Formula, Space group, Functional, Calculated electronic band gap [eV], experiment
Ba₂InCmTe₅, Cmc2₁, r²SCAN+rVV10, 1.01, -
Co₃Ir, I4/mmm, hybrid DFT (HSE06), 0.00, -
CuScSe2, P2/m, hybrid DFT (HSE06), 1.23, -
lithium hexafluorohafnate (Li₂HfF₆), P-31m, hybrid DFT (HSE06), 9.90, -
C₃₀H₂₄Cl₂CuN₄O₂, P-1, hybrid DFT (HSE06), 2.47, -
LaRhTe, F-43m, hybrid DFT (HSE06), 1.25, -
Ra₂SnTe₂S₂, P2₁/m, r²SCAN+rVV10, 1.23, -
C14H18O8, P21, hybrid DFT (HSE06), 6.33, -
potassium tetrafluoromanganate(III) (KMnF₄), P2₁/c, hybrid DFT (HSE06), 3.72, -
CsLu(BH₄)₄, I4₁/a, hybrid DFT (HSE06), 7.64, -
FeZr6Cl15, Im-3m, hybrid DFT (HSE06), 0.55, -
C₁₄H₂₆CdN₂O₁₄S₂, P-1, hybrid DFT (HSE06), 3.39, -
Ti₂Zn₅Al, Pbam, DFT (r2SCAN), 0.00, -
NiTe₄O₁₂, P1, hybrid DFT (HSE06), 1.27, -
ordered Na₀.₅Li₀.₅H, R-3m, hybrid DFT (HSE06), 5.15, -
RhPdZn4, C2/m, DFT (r2SCAN), 0.00, -
CaScIO₆, P-31c, hybrid DFT (HSE06), 4.76, -
Ra₂NiCoS₄, P4mm, hybrid DFT (HSE06), 1.36, -
RbLuP2S6, P-1, hybrid DFT (HSE06), 3.64, -
Cu₂PtTe₆, P-31m, hybrid DFT (HSE06), 0.00, -
MnRhSbO₆, P-31c, hybrid DFT (HSE06), 0.00, -
CrPt₁₂Ga₃, P4/mmm, DFT (r2SCAN), 0.00, -
Li₄UPu₃S₈, R-3m, hybrid DFT (HSE06), 0.37, -
ScCoPdSn, F-43m, DFT (r2SCAN), 0.00, -
CaFeNiP₂, I-4m2, hybrid DFT (HSE06), 0.00, -
Ba₃BiRu₂O₉, P-3m1, hybrid DFT (HSE06), 0.00, -
ScRu₂RhGa₄, R-3m, DFT (r2SCAN), 0.00, -
C6H15Cu6NS5, P-1, r²SCAN+rVV10, 1.52, -
SrAs₂, Imma, hybrid DFT (HSE06), 0.00, -
C₁₁H₁₇N₅S₂, P-1, r²SCAN+rVV10, 2.38, -
C₁₇H₁₁BrN₂, P-1, r²SCAN+rVV10, 1.78, -
ordered In₀.₅Ga₁.₅O₃, Cm, hybrid DFT (HSE06), 3.35, In0.5Ga1.5O3 (alloy): band gap 4.55 eV (film)